Calculated properties

With r2SCAN, we obtain for the (114) face of Ca$_3$In$_2$Ge$_3$ (space group Pnma) a surface energy γ of 0.8 J/m2.

Calculations on the (101) face of NaPb$_2$Se$_3$ (space group Immm) with r2SCAN+rVV10 yield a surface energy γ of 0.5 J/m2.

With r2SCAN+rVV10, we obtain for the (11-1) surface of NaTiO(AsO4) (space group P21/c) (remark: perhaps lowered by a distortion) a surface energy γ of 0.9 J/m2.

Calculations on the (001) face of Zr$_8$C$_2$N$_3$ (space group C2/m) with r2SCAN yield a surface energy γ of 2.2 J/m2.

With r2SCAN, we obtain for the (010) face of Zn$_2$AlO$_2$N (space group Imm2) a surface energy γ of 1.4 J/m2.

With r2SCAN+rVV10, we obtain for the (101) surface of MgNb2O6 (space group P42/mnm) a surface energy γ of 1.4 J/m2.

Calculations on the (20$\bar{1}$) face of TlBrF (space group Pm) with r2SCAN+rVV10 yield a surface energy γ of 0.2 J/m2.

Calculations on the (100) face of Ga$_{15}$Mo$_8$AsO$_{48}$ (space group Fmm2) with r2SCAN yield a surface energy γ of 0.7 J/m2.

Calculations on the (10$\bar{1}$2) face of Hf$_2$AlN MAX phase with PBEsol yield a surface energy γ of 2.1 J/m2.

With PBEsol, we obtain for the (010) face of Y$_8$Si$_{11}$ (space group Imm2) a surface energy γ of 1.2 J/m2.

With r2SCAN+U, we obtain for the (12-32) surface of Mg3Ni3MnO8 (space group R-3m) a surface energy γ of 1.8 J/m2.

With r2SCAN+rVV10, we obtain for the (11-21) surface of La3AgSiS7 (space group P63) a surface energy γ of 0.9 J/m2.

With r2SCAN+rVV10, we obtain for the (0001) face of Mg$_2$RhCu$_3$ (space group R$\bar{3}$m) a surface energy γ of 1.6 J/m2.

Calculations on the (110) surface of BaMg5Ga2 (space group Immm) with r2SCAN yield a surface energy γ of 0.8 J/m2.

Calculations on the (110) face of α-MnMoO4-type chromium(III) vanadate (space group C2/m) with r2SCAN+U+rVV10 yield a surface energy γ of 0.8 J/m2.

Calculations on the (111) face of Sc$_3$Tl (space group Pm$\bar{3}$m) with r2SCAN yield a surface energy γ of 1.1 J/m2.

With r2SCAN, we obtain for the (310) face of Hf$_2$ZrN$_4$ (space group Fd$\bar{3}$m) a surface energy γ of 1.6 J/m2.

With r2SCAN, we obtain for the (110) face of HfCoSn (space group F$\bar{4}$3m) (spin-paired calculation) a surface energy γ of 1.7 J/m2.

Calculations on the (210) face of ordered CdTe$_{0.75}$Se$_{0.25}$ (space group P$\bar{4}$3m) with r2SCAN+rVV10 yield a surface energy γ of 0.6 J/m2.

Calculations on the (100) face of magnesium tetraphosphide (space group P2$_1$/c) with r2SCAN yield a surface energy γ of 0.7 J/m2.

Calculations on the (20$\bar{2}$1) face of YCo$_6$P$_4$ (space group P$\bar{6}$m2) with r2SCAN yield a surface energy γ of 1.6 J/m2.

With r2SCAN, we obtain for the (10$\bar{1}$1) face of Fe$_2$Co$_2$Ge (space group R$\bar{3}$m) a surface energy γ of 2.2 J/m2.

Calculations on the (001) surface of TaVW (space group Imma) with r2SCAN yield a surface energy γ of 3.3 J/m2.

Calculations on the (101) face of Mn$_{11}$Sb$_8$ (space group Pnma) with r2SCAN (remark: perhaps lowered by a distortion) yield a surface energy γ of 0.6 J/m2.

Calculations on the (2$\bar{1}$$\bar{1}$3) face of Na$_3$Ag$_3$W$_2$O$_6$F$_6$ (space group R$\bar{3}$) with r2SCAN+rVV10 (remark: perhaps lowered by a distortion) yield a surface energy γ of 0.7 J/m2.

With r2SCAN, we obtain for the (001) face of Rh$_2$CdSi (space group P4/mmm) a surface energy γ of 1.4 J/m2.

Calculations on the (201) face of YPd$_2$Ge (space group Pnma) with r2SCAN yield a surface energy γ of 1.3 J/m2.

Calculations on the (011) face of YAgSe$_2$ (space group P2$_1$2$_1$2$_1$) with r2SCAN yield a surface energy γ of 0.5 J/m2.

Calculations on the (21$\bar{3}$1) face of ordered Zr$_{0.25}$Ti$_{0.75}$ (space group P6$_3$/mmc) with r2SCAN yield a surface energy γ of 2.1 J/m2.

Calculations on the (21$\bar{3}$0) face of NiAs-type IrSb with r2SCAN yield a surface energy γ of 1.1 J/m2.

Calculations on the (110) face of Sc$_{20}$O$_{19}$ (space group I4/m) with r2SCAN yield a surface energy γ of 1.4 J/m2.

Calculations on the (001) face of ordered Hg$_{0.5}$Cd$_{0.5}$Te$_{0.5}$Se$_{0.5}$ (space group I2$_1$2$_1$2$_1$) with r2SCAN+rVV10 (remark: may be polar) yield a surface energy γ of 0.9 J/m2.